ZrSiO4 (zirconium silicate) [#141], antimony substituting for silicon (SbSi), 1 in 6; DD-RSH-CAM; calculated largest energy gap near the Fermi level 3.564 eV; calculated HOMO-LUMO energy gap ΔEHL 2.058 eV; cell spin magnetic moment 1 μB; maximum local spin moment 0.148 μB; vs expt.: undoped ZrSiO4 (body-centred tetragonal, I41/amd): band gap = 6.5 eV (approximate experimental value)